Calculated properties

compound; space group; case; method; remark; result
Ta4SiC2As; P-6m2; -; PET-OMat-S (machine-learned potential); -; lowest zone-center optical phonon frequency (negative if imaginary) 73.46 cm^-1
tetragonal ordered In0.75Al0.25P; I-42m; -; PET-OMAD-S (machine-learned potential); -; mean atomic volume 24.0 Å³ per atom
tetragonal BeHg4Se5; I-4; -1% equibiaxial strain in (001); PBEsol; -; mean atomic volume 25.6 Å³ per atom
tetragonal TiNbWAl; P4mm; external pressure of 2.5 GPa; HISS+SOC; -; calculated energy band gap 0.00 eV
triclinic Cd2HgSSe2; P1; -; PBEsol; -; bulk elastic modulus 55 GPa
Sc2NS; R-3m; -; PBEsol; -; bulk elastic modulus 149 GPa
tetragonal Cd2SnSiAs4; I-42m; ε_[100] = +3.6%, uniaxial; PBEsol; without LO-TO splitting; ω_max(Γ) 375 cm^-1
TiSnS2Te2; P3m1; -; LDA+SOC; -; near-Fermi-level density of states (DOS, window half-width ≈ 0.2 eV) 0.394 states/eV per atom
monoclinic Na2LiTl2Br5; C2/m; -; r2SCAN; doubtful: the cell and its end members may not have kept one structure; E_mix (ref. Na3Tl2Br5 and Li3Tl2Br5, both C2/m) 21.70 meV atom⁻¹
tetragonal RbBr2; I4/mmm; -; HSE06; -; calculated E_g^dir 3.334 eV
W2V2SSe7; P3m1; -; PBEsol+SOC; -; "near-Fermi-level density of states (DOS, window half-width ≈ 0.4 eV) 0.308 states/eV per atom; largest local spin magnetic moment μ_spin 0.823 Bohr magnetons; max. abs. orbital moment on a single atom 0.008 Bohr magnetons"
Ti3In2; R-3m; -; PET-OMat-S (machine-learned potential); -; E_f -0.10 eV/atom
MgCd4S2Se3; R3m; -3% uniaxial strain along [0001]; PBEsol; -; "strain energy E_s 4.567 meV atom⁻¹; σ_uniaxial (tensile > 0) -1.805 GPa"
cubic CrIr3; Pm-3m; -; r2SCAN; -; magnetization M 0.33 μB/atom
monoclinic Co3PdNi8; C2/m; -; HSE06; doubtful: the cell isn't fully relaxed; "near-Fermi-level density of states (DOS, window half-width ≈ 0.4 eV) 0.271 states/eV per atom; spin polarization near the Fermi level -22.03 %; largest local spin magnetic moment μ_spin 2.257 Bohr magnetons"
CaCuAs; P4/nmm; -; r2SCAN; -; "lattice parameter a 4.160 Å; c 6.722 Å; mass density 5.098 g cm⁻³; nearest-neighbor distance averaged over all atoms 2.705 Å; average bond length from As to its 4 closest atoms 2.567 Å"
monoclinic ordered K0.4Li0.6I; C2/m; -; LDA; -; mean atomic volume 31.3 Å³ per atom
hexagonal Ba2Rh; P63mc; -; HSE12; without LO-TO splitting; ω_max(Γ) 105 cm^-1
Y2SnSe4; C2/m; -; HSE06; -; mean atomic volume 29.8 Å³ per atom
tetragonal WTi3C4; I4/mmm; -; r2SCAN+SOC; -; E_f -0.85 eV/atom
tetragonal HgIn2Te4; P-42m; -; optB88-vdW; -; highest Γ-point phonon frequency of the simulation cell 163.2 cm^-1
rhombohedral In4BN4Sb; R3m; external pressure of 3 GPa; r2SCAN+SOC; -; mean atomic volume 16.1 Å³ per atom
orthorhombic ordered Be2Zr0.5Ti0.5; Immm; -0.5% equibiaxial strain in (001); r2SCAN; -; calculated energy band gap 0.00 eV
Zn2HfO4; Imma; -; TASK; -; average electron effective mass 0.37 m_0
tetragonal KBiF4; P4/mmm; -; r2SCAN; -; lowest zone-center optical phonon frequency (negative if imaginary) 53.17 cm^-1
cubic Ti6In2N; Fm-3m; -; HISS; -; near-Fermi-level density of states (DOS, window half-width ≈ 0.2 eV) 0.932 states/eV per atom
CdI2-type nickel(IV) oxide; -; sheared by +1.5% between the [11-20] and [0001] axes; LDA+U; doubtful: it relaxed to a cell whose proportions differ from the given one's by over 8%; "strain energy E_s 0.124 meV atom⁻¹; τ_shear 0.315 GPa"
trigonal CaAu2AgZn2; P-3m1; -; SevenNet-l3i5 (machine-learned potential); -; lowest zone-center optical phonon frequency (negative if imaginary) 44.65 cm^-1
V2SnWS8; Pmm2; -; LDA; -; magnetization M 0.07 μB/atom
triclinic ordered Pt5Si0.5Ge0.5; P-1; -; r2SCAN+SOC; doubtful: the cells may differ in a second way, such as a distortion that only some of them made, so their differences needn't come from the stated change; mean atomic volume 15.4 Å³ per atom
tetragonal NaBa2SbO; P4/mmm; -; PBEsol; without LO-TO splitting; ω_max(Γ) 237 cm^-1
monoclinic Sc2InAlN4; P2/m; uniaxially strained by +3.6% along [100], zero transverse strain; r2SCAN; -; calculated energy band gap 1.73 eV